Computed values

Within PET-OMat-S (machine-learned potential), Ti3Pt3Pb2Si (P3m1) is found to have a bulk modulus of 138 GPa.
Ba5Se4Te (I4/m) was studied in PET-OMat-S+D3(BJ) (machine-learned potential), where its bulk modulus equals 36 GPa.
CoCuAl5 (Cm) was studied in EAM (force field), where its bulk modulus equals 94 GPa.
Within PET-OMat-S (machine-learned potential), TiMoRu2 (Cmcm) is found to have a bulk modulus of 233 GPa.
Mn3FeNi2Ge2 (Fmmm) was studied in MACE-MPA-0 (machine-learned potential), where its bulk modulus equals 129 GPa.
PbGe5 (P-4m2) was studied in GGA-PBEsol, where its bulk modulus equals 55 GPa.
Within DFT-LDA, AuIrO2 (P63/mmc) is found to have a bulk modulus of 223 GPa.
Within GGA-PBEsol, Sc2HfZnN (P4/mmm) is found to have a bulk modulus of 132 GPa.